Relaxed structures from a DFT study of Cr(CO)6 adsorbed on bare monoclinic ZrO2(-111)

They can include metastable forms and reference structures, such as a clean host or a free molecule. Learned potentials proposed many of the starting structures, and made any amorphous part.

A slab (C6CrO78Zr36), relaxed in r2SCAN+rVV10 with the first 36 atoms held:
121
Lattice="11.9703 0 0 -4.9808 11.1149 0 0 0 30" pbc="T T F"
O 8.003 3.232 5
O 2.352 6.937 5
O -3.298 10.642 5
O 10.682 0.442 5.446
O 5.032 4.147 5.446
O -0.619 7.852 5.446
O 4.436 0.532 5.537
O -1.214 4.237 5.537
O 5.106 7.942 5.537
O 8.232 0.659 5.926
Zr 9.528 2.347 5.899
O 2.582 4.364 5.926
Zr 3.877 6.052 5.899
O -3.069 8.069 5.926
Zr -1.773 9.757 5.899
O 1.8 2.027 6.142
O 8.12 5.732 6.142
O 2.47 9.437 6.142
Zr 3.832 2.599 6.155
Zr -1.819 6.304 6.155
Zr 4.501 10.009 6.155
Zr 6.307 0.128 6.431
Zr 0.589 0.353 6.428
Zr 0.657 3.833 6.431
Zr 6.909 4.058 6.428
Zr 6.976 7.538 6.431
Zr 1.258 7.763 6.428
O 5.876 2.143 6.948
O 0.226 5.848 6.948
O 6.546 9.553 6.948
O -0.562 2.257 7.149
O 5.758 5.962 7.149
O 0.108 9.667 7.149
O 8.593 3.098 7.498
O 2.943 6.803 7.498
O -2.708 10.508 7.498
O 3.778 2.953 8.137
O -1.881 6.656 8.137
O 4.446 10.375 8.138
O 6.697 0.215 8.513
O 1.042 3.914 8.516
O 7.365 7.632 8.512
O 0.244 0.31 8.746
O 6.56 4.007 8.736
O 0.911 7.714 8.736
Zr -0.11 5.778 9.045
Zr 5.542 2.062 9.05
Zr 6.209 9.488 9.069
O 4.25 0.469 9.199
O -1.398 4.177 9.226
O 4.919 7.881 9.187
Zr -0.288 2.302 9.328
Zr 6.048 6.004 9.282
Zr 0.399 9.705 9.288
Zr 8.611 3.613 9.508
Zr 2.971 7.314 9.514
Zr -2.684 10.982 9.495
O 9.736 1.732 9.615
O 4.095 5.423 9.595
O -1.558 9.13 9.588
Zr 2.813 3.847 9.743
Zr 8.463 0.118 9.77
Zr -2.863 7.548 9.768
O 1.805 1.873 10.063
O 8.094 5.603 10.062
O 2.453 9.297 10.068
O 7.302 1.984 10.3
O 1.648 5.677 10.289
O -4 9.398 10.314
O 4.567 2.936 10.669
O -1.09 6.656 10.656
O 5.216 10.339 10.673
O 6.062 6.53 11.298
O 0.436 10.232 11.301
O -0.219 2.782 11.366
O 3.256 7.319 11.636
O 8.905 3.677 11.66
O -2.387 11.053 11.656
O 2.464 3.733 11.844
O 8.107 0.044 11.875
O -3.211 7.484 11.86
Zr 1.537 1.75 12.213
Zr 7.679 2.064 12.367
Zr 7.727 5.577 12.365
Zr 2.036 5.748 12.37
Zr 2.118 9.228 12.36
O 0.199 0.218 12.542
Zr -3.608 9.486 12.45
O 6.537 3.88 12.619
Zr -1.122 7.02 12.63
Zr 4.519 3.303 12.656
O 0.914 7.547 12.651
Zr 5.167 10.723 12.7
O 5.777 1.542 12.928
Zr -1.306 3.644 12.907
O 0.116 5.191 12.884
Zr 5.121 7.272 12.901
O 6.44 8.96 12.891
Zr -0.481 10.94 12.922
O -1.618 9.012 13.14
O 9.576 1.691 13.176
O 3.316 1.735 13.325
O 3.905 5.352 13.256
O -2.355 5.492 13.316
O 3.97 9.113 13.315
O 6.642 6.376 13.8
O 1.036 10.055 13.802
O 0.51 2.611 13.887
O -3.235 10.408 14.708
C -0.107 2.58 15.06
O -1.113 3.356 15.081
O 5.343 10.848 15.124
C 1.328 0.122 15.434
C 11.06 0.333 15.81
O 2.901 3.098 16.444
Cr 0.476 1.272 16.535
C 1.994 2.412 16.571
C -0.608 2.326 17.745
C 0.904 0.179 18.012
O -1.268 2.902 18.468
O -3.828 10.613 18.898

A slab (C6CrO78Zr36), relaxed in r2SCAN+rVV10 with the first 36 atoms held:
121
Lattice="11.9703 0 0 -4.9808 11.1149 0 0 0 30" pbc="T T F"
O 8.003 3.232 5
O 2.352 6.937 5
O -3.298 10.642 5
O 10.682 0.442 5.446
O 5.032 4.147 5.446
O -0.619 7.852 5.446
O 4.436 0.532 5.537
O -1.214 4.237 5.537
O 5.106 7.942 5.537
O 8.232 0.659 5.926
Zr 9.528 2.347 5.899
O 2.582 4.364 5.926
Zr 3.877 6.052 5.899
O -3.069 8.069 5.926
Zr -1.773 9.757 5.899
O 1.8 2.027 6.142
O 8.12 5.732 6.142
O 2.47 9.437 6.142
Zr 3.832 2.599 6.155
Zr -1.819 6.304 6.155
Zr 4.501 10.009 6.155
Zr 6.307 0.128 6.431
Zr 0.589 0.353 6.428
Zr 0.657 3.833 6.431
Zr 6.909 4.058 6.428
Zr 6.976 7.538 6.431
Zr 1.258 7.763 6.428
O 5.876 2.143 6.948
O 0.226 5.848 6.948
O 6.546 9.553 6.948
O -0.562 2.257 7.149
O 5.758 5.962 7.149
O 0.108 9.667 7.149
O 8.593 3.098 7.498
O 2.943 6.803 7.498
O -2.708 10.508 7.498
O 3.771 2.935 8.133
O -1.874 6.665 8.138
O 4.442 10.375 8.144
O 6.695 0.208 8.525
O 1.04 3.919 8.503
O 7.364 7.627 8.513
O 0.24 0.301 8.736
O 6.562 4.005 8.739
O 0.917 7.724 8.742
Zr -0.114 5.774 9.049
Zr 5.557 2.064 9.055
Zr 6.197 9.487 9.063
O -1.403 4.184 9.203
O 4.92 7.878 9.191
O 4.261 0.466 9.256
Zr -0.272 2.295 9.284
Zr 6.049 5.996 9.286
Zr 0.385 9.711 9.328
Zr 8.612 3.602 9.524
Zr 2.973 7.289 9.482
Zr -2.69 11.011 9.511
O 9.75 1.729 9.604
O 4.089 5.424 9.58
O -1.571 9.136 9.588
Zr 2.796 3.828 9.743
Zr 8.472 0.148 9.784
Zr -2.853 7.539 9.755
O 1.778 1.884 10.064
O 8.107 5.595 10.062
O 2.474 9.294 10.075
O 7.308 1.976 10.306
O 1.643 5.681 10.287
O -4.002 9.394 10.305
O 4.55 2.957 10.636
O -1.068 6.673 10.669
O 5.23 10.348 10.688
O -0.24 2.842 11.29
O 6.077 6.516 11.3
O 0.412 10.088 11.39
O 3.244 7.325 11.609
O 8.885 3.648 11.67
O -2.383 11.049 11.674
O 2.463 3.765 11.84
O 8.105 0.036 11.896
O -3.186 7.454 11.853
Zr 2.213 9.147 12.223
Zr 1.404 1.857 12.366
Zr 7.679 2.071 12.438
Zr 7.764 5.533 12.361
Zr 2.03 5.761 12.376
Zr -3.627 9.454 12.387
O 0.226 0.161 12.612
Zr 4.504 3.298 12.614
O 6.507 3.869 12.573
O 5.71 1.473 12.743
Zr -1.127 7.015 12.653
O 0.933 7.598 12.734
Zr 5.196 10.71 12.724
Zr -1.197 3.559 12.894
O 0.116 5.255 12.866
Zr 5.152 7.222 12.918
O 6.454 8.931 12.93
Zr -0.642 11.017 12.916
O 9.636 1.666 13.163
O 3.91 5.371 13.247
O 3.281 1.775 13.317
O -2.327 5.465 13.344
O -1.728 9.06 13.256
O 3.982 9.064 13.283
O 0.332 2.678 13.793
O 6.673 6.335 13.801
O 1.253 10.077 13.896
O 7.47 2.401 14.842
C 0.978 10.675 15.038
O -0.229 11.074 15.084
O 5.077 10.752 15.162
C 7.414 1.512 15.612
C 4.002 10.8 15.633
O 2.215 8.012 16.544
Cr 2.411 11.035 16.495
C 2.285 9.153 16.63
C 5.905 0.301 17.665
C 8.447 0.316 18.002
O 5.071 0.559 18.395
O 9.09 0.577 18.913

A slab (C6CrO78Zr36), relaxed in r2SCAN+rVV10 with the first 36 atoms held:
121
Lattice="11.9703 0 0 -4.9808 11.1149 0 0 0 30" pbc="T T F"
O 8.003 3.232 5
O 2.352 6.937 5
O -3.298 10.642 5
O 10.682 0.442 5.446
O 5.032 4.147 5.446
O -0.619 7.852 5.446
O 4.436 0.532 5.537
O -1.214 4.237 5.537
O 5.106 7.942 5.537
O 8.232 0.659 5.926
Zr 9.528 2.347 5.899
O 2.582 4.364 5.926
Zr 3.877 6.052 5.899
O -3.069 8.069 5.926
Zr -1.773 9.757 5.899
O 1.8 2.027 6.142
O 8.12 5.732 6.142
O 2.47 9.437 6.142
Zr 3.832 2.599 6.155
Zr -1.819 6.304 6.155
Zr 4.501 10.009 6.155
Zr 6.307 0.128 6.431
Zr 0.589 0.353 6.428
Zr 0.657 3.833 6.431
Zr 6.909 4.058 6.428
Zr 6.976 7.538 6.431
Zr 1.258 7.763 6.428
O 5.876 2.143 6.948
O 0.226 5.848 6.948
O 6.546 9.553 6.948
O -0.562 2.257 7.149
O 5.758 5.962 7.149
O 0.108 9.667 7.149
O 8.593 3.098 7.498
O 2.943 6.803 7.498
O -2.708 10.508 7.498
O 3.771 2.955 8.144
O -1.874 6.648 8.134
O 4.439 10.347 8.135
O 6.689 0.217 8.511
O 1.05 3.92 8.518
O 7.359 7.62 8.517
O 0.242 0.309 8.738
O 6.564 4.014 8.742
O 0.908 7.706 8.733
Zr -0.102 5.769 9.048
Zr 6.214 9.481 9.046
Zr 5.529 2.081 9.064
O 4.25 0.476 9.209
O -1.391 4.171 9.211
O 4.926 7.879 9.246
Zr -0.272 2.299 9.313
Zr 6.03 6.002 9.327
Zr 0.396 9.703 9.282
Zr 8.628 3.578 9.485
Zr 2.962 7.307 9.513
Zr -2.687 11.025 9.517
O 9.737 1.715 9.579
O 4.081 5.433 9.597
O -1.563 9.136 9.582
Zr 8.444 0.12 9.748
Zr -2.838 7.558 9.735
Zr 2.813 3.821 9.784
O 1.773 1.893 10.084
O 8.125 5.578 10.056
O 2.442 9.294 10.055
O 7.305 1.983 10.29
O 1.652 5.682 10.311
O -4.005 9.394 10.285
O 4.573 2.959 10.686
O -1.075 6.661 10.653
O 5.237 10.367 10.654
O 0.393 10.191 11.302
O -0.281 2.772 11.35
O 6.079 6.426 11.377
O 8.919 3.638 11.645
O -2.413 11.032 11.648
O 3.258 7.361 11.671
O 8.084 0.038 11.828
O -3.197 7.452 11.819
O 2.452 3.735 11.884
Zr 7.863 5.447 12.206
Zr 1.422 1.822 12.385
Zr 7.679 2.048 12.366
Zr 2.024 5.749 12.384
Zr 2.072 9.263 12.367
Zr -3.627 9.453 12.37
Zr -1.129 7.023 12.635
O 0.896 7.567 12.639
Zr 5.176 10.714 12.634
O 0.223 0.131 12.69
Zr 4.51 3.295 12.729
O 6.585 3.881 12.666
O 5.765 1.517 12.835
O 0.117 5.229 12.927
Zr 5.016 7.325 12.925
O 6.415 8.884 12.852
Zr -0.537 10.965 12.902
Zr -1.188 3.53 13.004
O 9.579 1.592 13.186
O 3.924 5.367 13.2
O 3.304 1.711 13.339
O -2.328 5.486 13.276
O -1.754 9.055 13.251
O 3.959 9.184 13.327
O 0.352 2.644 13.838
O 0.988 10.075 13.797
O 6.876 6.354 13.862
O 5.018 3.387 15.084
O 9.25 3.57 15.148
C 6.297 6.289 15.054
O 5.245 7.003 15.092
C 8.373 4.186 15.62
C 5.788 3.985 15.736
Cr 7.035 5.064 16.529
O -2.995 7.39 16.636
C 8.249 6.505 16.69
C 5.773 5.864 17.73
C 7.542 4.001 17.998
O 5.035 6.3 18.481
O 7.837 3.341 18.886

A slab (C6CrO78Zr36), relaxed in r2SCAN+rVV10 with the first 36 atoms held:
121
Lattice="11.9703 0 0 -4.9808 11.1149 0 0 0 30" pbc="T T F"
O 8.003 3.232 5
O 2.352 6.937 5
O -3.298 10.642 5
O 10.682 0.442 5.446
O 5.032 4.147 5.446
O -0.619 7.852 5.446
O 4.436 0.532 5.537
O -1.214 4.237 5.537
O 5.106 7.942 5.537
O 8.232 0.659 5.926
Zr 9.528 2.347 5.899
O 2.582 4.364 5.926
Zr 3.877 6.052 5.899
O -3.069 8.069 5.926
Zr -1.773 9.757 5.899
O 1.8 2.027 6.142
O 8.12 5.732 6.142
O 2.47 9.437 6.142
Zr 3.832 2.599 6.155
Zr -1.819 6.304 6.155
Zr 4.501 10.009 6.155
Zr 6.307 0.128 6.431
Zr 0.589 0.353 6.428
Zr 0.657 3.833 6.431
Zr 6.909 4.058 6.428
Zr 6.976 7.538 6.431
Zr 1.258 7.763 6.428
O 5.876 2.143 6.948
O 0.226 5.848 6.948
O 6.546 9.553 6.948
O -0.562 2.257 7.149
O 5.758 5.962 7.149
O 0.108 9.667 7.149
O 8.593 3.098 7.498
O 2.943 6.803 7.498
O -2.708 10.508 7.498
O 3.774 2.953 8.135
O -1.886 6.638 8.136
O 4.442 10.36 8.143
O 6.699 0.206 8.516
O 1.033 3.909 8.518
O 7.36 7.629 8.507
O 0.244 0.31 8.733
O 6.562 4.004 8.736
O 0.918 7.715 8.737
Zr 6.205 9.475 9.05
Zr 5.539 2.067 9.053
Zr -0.104 5.781 9.072
O 4.261 0.468 9.207
O 4.914 7.888 9.215
Zr -0.291 2.291 9.311
O -1.391 4.173 9.284
Zr 6.053 6.005 9.281
Zr 0.399 9.696 9.292
Zr 8.604 3.595 9.506
Zr 2.958 7.292 9.542
Zr -2.677 10.999 9.478
O 9.72 1.719 9.568
O 4.107 5.428 9.596
O -1.568 9.147 9.56
Zr 2.807 3.865 9.746
Zr 8.448 0.119 9.771
Zr -2.844 7.544 9.759
O 1.793 1.886 10.064
O 8.102 5.59 10.07
O 2.458 9.285 10.093
O 7.292 1.968 10.316
O 1.655 5.677 10.301
O -4.002 9.401 10.294
O -1.077 6.74 10.634
O 4.56 2.933 10.66
O 5.26 10.386 10.676
O 6.082 6.566 11.283
O 0.409 10.16 11.326
O -0.282 2.618 11.385
O 8.916 3.603 11.649
O -2.392 11.065 11.616
O 3.218 7.305 11.7
O 2.462 3.723 11.828
O 8.108 0.035 11.873
O -3.18 7.485 11.858
Zr 1.555 1.755 12.217
Zr 7.674 2.03 12.407
Zr 7.71 5.565 12.355
Zr 2.107 9.194 12.384
Zr -3.614 9.49 12.383
O -0.037 5.149 12.538
Zr 2.008 5.689 12.502
Zr 4.525 3.31 12.643
O 6.544 3.864 12.552
Zr -1.15 7 12.659
O 0.894 7.503 12.735
Zr 5.203 10.713 12.66
O 0.282 0.211 12.78
Zr -1.341 3.586 12.839
O 5.781 1.532 12.944
Zr 5.116 7.258 12.888
O 6.441 8.964 12.869
Zr -0.495 10.926 12.937
O 9.614 1.63 13.242
O 4.037 5.328 13.161
O 3.314 1.719 13.333
O -2.391 5.454 13.269
O -1.752 9.125 13.261
O 3.992 9.155 13.345
O 6.65 6.379 13.789
O 1.025 10.046 13.814
O 0.57 2.841 13.864
O 1.699 4.654 14.466
C 0.743 3.863 14.696
O -0.75 6.808 15.102
O 8.505 3.474 15.197
C 9.605 3.691 15.504
C -0.741 5.767 15.625
Cr -0.679 4.029 16.225
O -0.407 1.004 16.357
C -0.5 2.143 16.362
C 0.873 4.321 17.3
C -1.649 4.296 17.81
O 1.793 4.497 17.948
O 9.738 4.487 18.776
